First-principles data

Q: What does r2SCAN give for monoclinic calcium gold silicide (Ca2AuSi2) (C2/m)?
A: The E_form is -0.69 eV atom⁻¹.

Q: What does r2SCAN give for hexagonal CoGa6Sn2 intermetallic (P-62m)?
A: The E_form is 0.04 eV atom⁻¹.